Simulation summary

Mg$_2$SiGeP$_4$ (I$\bar{4}$) / DFT (PBEsol) / orientationally averaged effective hole mass (harmonic average) 0.335 m₀ / polycrystalline shear modulus in the Voigt-Reuss-Hill approximation 30.96 GPa / Young's modulus E in the Hill approximation 81.21 GPa / C$_{11}$ 114.0 GPa / C$_{12}$ 52.52 GPa
rhombohedral calcium cadmium tungsten oxide Ca2CdWO6 (R3, No. 146) / r²SCAN+D3(BJ) (remark: doubtful) / orientationally averaged effective hole mass (harmonic average) 2.133 m₀
Cd$_3$Mg$_3$S$_2$Se$_4$ (P$\bar{3}$m1) / DFT (LDA) (remark: doubtful: the gap is so narrow that the bands may be inverted) / orientationally averaged effective hole mass (harmonic average) 0.536 m₀
Zn2HfTiO6 (R3) / N12 / orientationally averaged effective hole mass (harmonic average) 2.186 m₀
HgCd$_2$STe$_2$ (C2) / DFT (r2SCAN) / orientationally averaged effective hole mass (harmonic average) 0.446 m₀ / polycrystalline shear modulus in the Voigt-Reuss-Hill approximation 17.78 GPa / Young's modulus E in the Hill approximation 46.18 GPa / Voigt-Reuss-Hill Poisson ratio ν$_{VRH}$ 0.299 / polycrystalline longitudinal sound velocity 2.990 km/s
CaGaAlSe$_4$ (Cmcm) / DFT (r2SCAN) (remark: doubtful) / orientationally averaged effective hole mass (harmonic average) 1.202 m₀
ZrGeO$_4$ (I4$_1$/amd) / r²SCAN+D3(BJ) / orientationally averaged effective hole mass (harmonic average) 2.552 m₀
Ga4Se3S (P63mc) / rev-vdW-DF2 / orientationally averaged effective hole mass (harmonic average) 0.283 m₀